DFT results

According to DFT (PBEsol), Hf2RhPd3 (P4mm) has a calculated band-gap energy of 0.00 eV.
At the rVV10 level, C7H6IN3O4S2 (P1) shows a mean atomic volume of 11.8 A^3/atom.